Compound; Space group; System; Functional; Remark; Work function [eV]
(0001)-oriented eta-TiNi3 surface; -; 18.5 Å thick film; r²SCAN; -; 5.06
(110)-oriented Ti2TaMo3 surface; No. 99; 6.7 Å thick film; BEEF-vdW; -; 4.72
(100)-oriented BaGa surface; No. 139; 14.6 Å thick film; r²SCAN; -; 3.13
(0001)-oriented diindium selenide surface; No. 164; 11.1 Å thick film; r²SCAN; -; 3.61
(111)-oriented RuIr3 surface; No. 221; 4.4 Å thick film; HSE06; -; 5.47
(100)-oriented ZrCoSi surface; No. 129; 16.7 Å thick film; r²SCAN; -; 3.90
Pd2Te3; -; (10-10) thin film, ~11 Å thick, outermost Te replaced by S; r²SCAN; -; 5.50
Hf3Se2; No. 139; nanosheet, 2L; rVV10; doubtful; 4.11
(100)-oriented CaIr2SiGe surface; No. 107; 4.1 Å thick film; r²SCAN; -; 4.42
(11-20)-oriented iron cyanamide surface; No. 194; 4.6 Å thick film; r²SCAN; "not the ground state; doubtful: the run may have ended in a false, metastable or unconverged electronic or spin state"; 4.23
(100)-oriented YPd5Al2 surface; No. 139; 8.2 Å thick film; HSE06; -; 4.19
TaMoSe4; No. 51; nanosheet, 2L; r²SCAN+rVV10+SOC; -; 5.63
La3In2Ge; P-3m1; (10-10) surface, 18.6 Å film; vdW-DF3-opt1; -; 3.29
(010)-oriented Au2GaTe3 surface; No. 9; 19.7 Å thick film; WC; -; 4.86
(100)-oriented Pd7BiTe2 surface; No. 139; 4.3 Å thick film; r²SCAN; -; 4.29
Au3Cu2; -; (001) film, about 13 Å thick ({111} on the underlying tetragonal axes); vdW-DF3-opt2; -; 5.16